Simulation summary

With r²SCAN+rVV10//rev-vdW-DF2, we obtain for CH3CH2OH on Ru(0001) (remark: the same calculation in rev-vdW-DF2 missed its lab check on binding energies) a free energy of adsorption with harmonic vibrational contributions at 200 °C and 10 Pa of 0.18 eV, a free energy of adsorption with harmonic vibrational contributions at 300 °C and 10 Pa of 0.42 eV and a free energy of adsorption with harmonic vibrational contributions at 400 °C and 10 Pa of 0.66 eV. With r²SCAN+rVV10//rev-vdW-DF2, we obtain for MoO2(HBr)(NH2)Br* → MoO2(NH2)Br* + HBr* on the Mo/N-terminated β-Mo2N(001) surface (remark: this method puts whole depositions too far uphill) a reaction energy relative to isolated adsorbed species, without coadsorbate interactions of -0.22 eV.